hexagonal GaO₃Y (P6₃cm) | r²SCAN, averaged at 300 K, over all directions | ⟨mh*⟩ 3.83 m_0
indium titanate (Pnma) | r²SCAN, averaged at 300 K, over all directions | ⟨mh*⟩ 5.27 m_0
ZrSnF6 (P2/c) | r²SCAN+rVV10, averaged at 300 K | ⟨mh*⟩ 1.65 m_0
GaInSe₃ (P6₁) | r²SCAN+rVV10, averaged at 300 K | ⟨mh*⟩ 2.15 m_0